DFT results

| Crystal | Space group | System | measured | Method | Remark | Result |
|---|---|---|---|---|---|---|
| lithium tin phosphide (LiSnP) | P3m1 | - | - | r2SCAN | doubtful | effective mass of electrons 0.48 m_e |
| Mg5S3Se2 | Cm | -2.4% biaxial strain in the (001) plane | - | r2SCAN | without LO-TO splitting | highest phonon wavenumber at q = 0 (without LO–TO splitting) 381 cm-1 |
| barium iridium antimonide (BaIr2Sb2) | I4/mmm | - | - | PBEsol | - | D(E) averaged from about 0.2 eV below to about 0.2 eV above E_F 0.545 states/eV per atom; VRH shear modulus G 36.96 GPa; aggregate Young's modulus Y (VRH) 95.46 GPa; elastic tensor component C11 147.0 GPa; elastic tensor component C12 63.73 GPa; elastic tensor component C13 55.44 GPa |
| ScGaBi2S6 | Pm | - | - | r2SCAN+rVV10+SOC | - | calculated band gap 1.07 eV |
| hafnium ruthenium titanium silicide (HfRuTiSi2) | I-4m2 | - | - | HISS | - | B_0 195 GPa |
| Ta3Ru2In3 intermetallic | P-62m | - | - | HSE06 | - | calculated band gap 0.00 eV |
| NbCuNi6 intermetallic | Cmmm | -2% isotropic strain within the (001) plane | - | PBEsol | - | volume 11.0 A^3/atom |
| ordered In0.4Ga0.6P | R3m | - | - | PET-OMAD-S (machine-learned potential) | - | lowest zone-center optical phonon frequency (negative if imaginary) 41.78 cm-1; direction-averaged lattice contribution to the thermal conductivity at 300 K 27.02 W/(m K); κ_lat ⊥ c at 300 K 31.19 W/(m K); κ_l,avg (300 K, no isotope scattering) 27.79 W/(m K) |
| Cd7S2Se2Te3 | R3m | - | - | PBEsol | - | enthalpy of formation -0.47 eV atom⁻¹ |
| CdHgMgO4Sn | Cm | - | - | r2SCAN | - | D(E) averaged from about 0.2 eV below to about 0.2 eV above E_F 0.089 states/eV per atom |
| AsPV | C2/m | - | - | r2SCAN0 | - | volume 14.4 A^3/atom |
| yttrium scandium gallium carbide (YSc2GaC) | P4/mmm | - | - | r2SCAN+rVV10 | - | enthalpy of formation -0.74 eV atom⁻¹ |
| ordered In0.5Al0.5S | I4/mcm | - | - | PBEsol | - | enthalpy of formation -0.85 eV atom⁻¹ |
| nickel zinc arsenide (NiZnAs) | F-43m | - | - | MACE-MPA-0 (machine-learned potential) | - | lowest zone-center optical phonon frequency (negative if imaginary) 152.5 cm-1 |
| AsBiLu2O8 | C2 | -2.4% isotropic strain within the (001) plane | - | PET-OMat-S (machine-learned potential) | - | volume 12.0 A^3/atom |
| Al4As6BIn | P3m1 | - | - | HSE06 | - | calculated smallest direct gap 0.234 eV |
| Cd3Sn2Se2Te3 | R3m | on the lattice of Pb3Sn2Se2Te3 | - | PBEsol | - | D(E) averaged from about 0.2 eV below to about 0.2 eV above E_F 0.123 states/eV per atom |
| ordered Mg0.5Cd0.5O | I-42d | - | - | r2SCAN | - | direction-averaged hole mass m_h (harmonic mean) 1.022 m_e; E − E(R-3m) 52.56 meV atom⁻¹ |
| FeCo4 intermetallic | I4/m | - | - | HISS | doubtful: it relaxed to a cell whose proportions differ from the given one's by over 8% | volume 12.3 A^3/atom |
| titanium telluride (Ti3Te2) | I4/mmm | lattice parameters set to Hf3Te2 values | - | rVV10 | without LO-TO splitting | highest phonon wavenumber at q = 0 (without LO–TO splitting) 280 cm-1 |
| Na2Li2TiO4 | C2/m | - | - | r2SCAN+D3(BJ)-ATM | - | calculated smallest direct gap 3.025 eV |
| ZrCuIn intermetallic | F-43m | lattice parameters set to ZrAuIn values | - | HSEsol | without LO-TO splitting | highest phonon wavenumber at q = 0 (without LO–TO splitting) 179 cm-1 |
| gamma-Si3N4 | Fd-3m | +1% biaxial strain in the (111) plane | unstrained Si3N4 (c (cubic), Fd-3m): band gap = 4.8 eV | r2SCAN | - | calculated band gap 3.79 eV |
| Nb2Mo | I4/mmm | - | - | OFR2 | - | D(E) averaged from about 0.2 eV below to about 0.2 eV above E_F 0.928 states/eV per atom; Fermi velocity averaged over the Fermi surface 5.191 10⁵ m/s |
| potassium lithium titanium telluride (K2Li2TiTe4) | C222 | - | - | HSE06 | - | enthalpy of formation -1.10 eV atom⁻¹ |
| zinc-blende Si0.5Ge0.5 | - | uniaxial strain ε = +1.2% along [001] | - | r2SCAN | - | E_strain 1.174 meV atom⁻¹; uniaxial stress (+ tensile, − compressive) 1.483 GPa |
| Ta3Pd intermetallic | Pm-3n | - | - | PBEsol | without LO-TO splitting | highest phonon wavenumber at q = 0 (without LO–TO splitting) 247 cm-1 |
| cobalt tin chloride (CoSnCl6) | R-3 | - | - | HSEsol | - | volume 22.2 A^3/atom |
| AtH4N | Imm2 | -1% isotropic strain within the (001) plane | - | N12 | - | lowest zone-center optical phonon frequency (negative if imaginary) 34.94 cm-1; direction-averaged optical dielectric constant 3.013; orientationally averaged refractive index in the long-wavelength limit 1.736 |
| Nb5Pb | Cmmm | - | - | HSE06 | - | enthalpy of formation -0.01 eV atom⁻¹ |
| yttrium silver arsenide (YAgAs) | P63/mmc | - | - | PBEsol | - | enthalpy of formation -0.73 eV atom⁻¹ |
| Heusler Co2MnGa | Fm-3m | -2% biaxial strain in the (111) plane | - | PET-OMat-S (machine-learned potential) | - | lowest zone-center optical phonon frequency (negative if imaginary) 227.2 cm-1 |